Within rev-vdW-DF2, Mg₂Cd₂SeS₃ (space group P1) (remark: doubtful: it includes the strain energy of another functional's geometry) is found to have a ΔHf of -1.02 eV atom⁻¹.
Within LDA, SnSe₂ (space group R3̄m) is found to have a theoretical band-gap energy of 0.00 eV. Measurements on SnSe2 (CdI2 type, P-3m1) find a band gap of 0.97 eV (single crystal, 300 K, indirect, forbidden transitions, optical absorption edge).
AuRhCu₂ (space group P4/mmm) was studied in LAK, where its ΔHf equals 0.03 eV atom⁻¹.
Within GGA-PBEsol, SrCaMo₂O₈ (space group I4̄) is found to have an orientationally averaged electronic relative permittivity εr,∞ of 3.904, a direction-averaged n(0) of 1.976 and an extraordinary minus ordinary refractive index of 0.009.
LaZr₂Ga₂ (space group I4/mmm) was studied in PET-OMat-S (machine-learned potential) (remark: without LO-TO splitting), where its top zone-centre optical mode equals 210 cm^-1.
Nb2Zr2C3 (space group R3m) was studied in PET-OMAD-S (machine-learned potential), where its bulk elastic modulus equals 186 GPa.
Ga4S4TeSe (space group Imm2) was studied in LDA, where its effective mass of electrons equals 0.38 mₑ.
Within GGA-PBEsol, LiCaScF₆ (space group P6̄) is found to have a Hill-averaged shear modulus GH of 42.43 GPa, a Young's modulus (Voigt–Reuss–Hill average) of 110.7 GPa, a stiffness matrix element C11 of 137.6 GPa, a stiffness matrix element C12 of 71.01 GPa and a stiffness matrix element C13 of 68.32 GPa.
Within HSE12s, ordered Mg₀.₆Zn₀.₄Te (space group I4̄m2) (+2.25% [001] uniaxial strain) is found to have a theoretical min. direct gap of 2.634 eV.
Within PET-OMAD-S+D3(BJ) (machine-learned potential), BeZn₄S₅ (space group I4̄m2) (ε_biax = +2.4% in the (001) plane, all other strains zero) (remark: without LO-TO splitting) is found to have a top zone-centre optical mode of 548 cm^-1.
ordered In₀.₂₅Al₀.₇₅Sb (space group P4̄m2) was studied in GGA-PBEsol, where its shear sound speed (polycrystalline) equals 2.391 km s⁻¹ and its elastic-constant Debye temperature TD equals 253.6 K.
Within rev-vdW-DF2, Ba4BiTaO8 (space group Cmmm) (remark: doubtful: it includes the strain energy of another functional's geometry) is found to have a ΔHf of -2.78 eV atom⁻¹.